Calculated properties

| Formula | Symmetry | Case | experiment | Functional | Remark | Result |
|---|---|---|---|---|---|---|
| Sr2FeAuO6 | R-3 | (11-20) surface, 5.6 Å film | - | HSEsol | not the ground state | theoretical band gap 0.85 eV |
| Mn3CoAl4 | #123 | Cd on the Al site (CdAl) (12-fold site), 1 out of 16 | - | LDA (VWN) | - | DOS near EF (about ±0.4 eV) 0.589 states/eV per atom; near-EF spin polarization -30.09 %; net magnetic moment of the simulation cell (spin only) 28.68 Bohr magnetons; highest spin moment of any atom 2.481 Bohr magnetons |
| TiP2S6 | #146 | ultrathin sheet, number of layers: 2 | - | r2SCAN+D3(BJ) | - | electron affinity 5.10 eV |
| Sr2Si3 | #63 | - | Sr2Si3 (phase not stated): density = 3.197 g/cm³ (X-ray) | r2SCAN meta-GGA | - | unit cell dimension a 4.775 Å; b-axis lattice constant 25.68 Å; c-axis length 4.015 Å; volumetric mass density 3.501 g/cc; average nearest-neighbor distance ⟨dNN⟩ 2.746 Å; average distance from Sr to its 7 nearest neighbors 3.291 Å |
| Sb2Si2O7 | C2/m | - | - | SevenNet-0+D3(BJ) (machine-learned potential) | doubtful: it relaxed to a cell whose proportions differ from the given one's by over 8% | formation energy -2.12 eV/atom |
| CrZrTaC3 | #44 | (010) surface plane, 8.9 Å thin film | - | GGA-PBEsol | - | electron work function 3.92 eV |
| TlCdCrCl6 | #149 | - | - | HSE06 hybrid DFT | - | theoretical band gap 3.58 eV |
| Hf2Ni9Al | #123 | Au on the Ni site (AuNi) (site 3 of 4), 1 out of 36 | - | GGA-PBEsol | - | DOS near EF (about ±0.4 eV) 0.618 states/eV per atom |
| Hf2AuSi2 | #127 | - | - | r2SCAN meta-GGA | - | DOS near EF (about ±0.4 eV) 0.370 states/eV per atom |
| Mg2Cd2Te3Se | #5 | - | - | r2SCAN meta-GGA | - | electron effective mass m* 0.16 m₀ |
| Ba2SiGeN4 | I-4 | - | - | r2SCAN50 | - | strong-absorption onset (α = 10 μm⁻¹) 6.847 eV; R(589 nm) 12.08 %; refractive index at 589 nm 2.065; imaginary refractive index (589 nm) 0.000; refractive index at 193 nm 2.529; imaginary refractive index (193 nm) 0.000 |
| YNiCuSi2 | #119 | - | - | GGA-PBEsol | - | DOS near EF (about ±0.4 eV) 0.417 states/eV per atom |